Simulation summary

PBE+D3(BJ) predicts that ordered Sb2Se0.25S2.75 (space group Pm) has an energy of formation of -0.37 eV/atom. PBE predicts that ordered Al0.5Ga0.5As (space group P-4m2) has an energy of formation of -0.41 eV/atom. LDA predicts that AsCd2P3Sn2 (space group C2) has an energy of formation of -0.07 eV/atom. MACE-MPA-0 (machine-learned potential) predicts that HfMgO5Ti (space group Amm2) has an energy of formation of -3.31 eV/atom. r2SCAN+D3(BJ) gives Bi2BrClO2 (space group Imma) an energy of formation of -1.43 eV/atom. PET-OMat-S (machine-learned potential) predicts that Fe2SeTe (space group P-6m2) has an energy of formation of 0.05 eV/atom. PBEsol gives CsKSe (space group F-43m) an energy of formation of -1.06 eV/atom. TPSS gives PdPt2Au2Ag (space group Amm2) (remark: doubtful: it includes the strain energy of another functional's geometry) an energy of formation of 0.00 eV/atom. SevenNet-l3i5+D3(BJ) (machine-learned potential) gives FHNa2 (space group P4/mmm) an energy of formation of -1.54 eV/atom. SevenNet-0 (machine-learned potential) gives Ge3Hf2O16SiZr2 (space group P-4m2) an energy of formation of -2.72 eV/atom. PBE gives Heusler GaLiPd2 (space group Fm-3m) (remark: doubtful: it includes the strain energy of another functional's geometry) an energy of formation of -0.68 eV/atom. PBEsol gives AlGe3Hf8 (space group P422) an energy of formation of -0.62 eV/atom.